## Ca₃Ir₂B (100) surface (C2/c, No. 15), 4.5 Å thick
DFT-PBEsol results
WF: 3.22 eV

## BaIrP (110) surface (Cmce, No. 64), 9.1 Å thick
DFT-PBEsol results
WF: 3.01 eV